First-principles data

Task: estimate the r²SCAN+rVV10 result for RhCoCsSe₃ in #11.
Answer: CBM effective mass 4.10 m_0